{"formula": "4H-silicon carbide", "sg": "P6₃mc, No. 186", "case": "carbon-site calcium (Ca_C), at the 2b Wyckoff position with 4 Si nearest neighbours, average distance 1.88 Å", "xc": "r2SCAN meta-GGA", "remark": "the spin is unsure", "μ_Ca in the PAW sphere at defect charge state q = +3 [μ_B]": 0.07, "μ_Ca in the PAW sphere at defect charge state q = +1 [μ_B]": 0.13, "μ_Ca in the PAW sphere at defect charge state q = -1 [μ_B]": 0.15}